Calculated properties

When a suspended (0001)-oriented film, 0.8 nm in thickness, of molybdenum monophosphide (P6̄m2, No. 187) (5 atomic layers thick, Mo-terminated top and bottom, top side covered with 5.5 ordered Cl adatoms per nm²) is calculated with PBEsol on rescaled r2SCAN geometries (remark: not checked against measurements; the adsorbed atoms are so close that they probably repel and overlap), the adsorption energy per Cl atom relative to ½ Cl₂ (negative = bound, no ZPE) is -3.29 eV.
When a suspended (100)-oriented film, 1.24 nm in thickness, of cobalt disilicide (Fm3̄m, No. 225) (9 atomic layers thick, Si-terminated top and bottom, top side covered with 7.1 ordered Cl adatoms per nm²) is calculated with RPBE on rescaled r2SCAN geometries (remark: not checked against measurements), the adsorption energy per Cl atom relative to ½ Cl₂ (negative = bound, no ZPE) is -1.83 eV.
When a free-standing 0.67 nm thick (110) film of W (Im-3m) (3 atomic layers, with 7 Cl atoms/nm² adsorbed in an ordered layer on the top face) is calculated with r2SCAN meta-GGA (remark: not checked against measurements; the adsorbed atoms are so close that they probably repel and overlap), the adsorption energy per Cl atom relative to ½ Cl₂ (negative = bound, no ZPE) is -2.66 eV.
When a suspended (111)-oriented film, 0.66 nm in thickness, of elemental rhodium (Fm3̄m, No. 225) (3-atomic-layer slab, ordered Cl adsorption on the top side at a coverage of 8 × 10¹⁴ atoms/cm²) is calculated with r2SCAN meta-GGA (remark: not checked against measurements; the adsorbed atoms are so close that they probably repel and overlap), the adsorption energy per Cl atom relative to ½ Cl₂ (negative = bound, no ZPE) is -1.37 eV.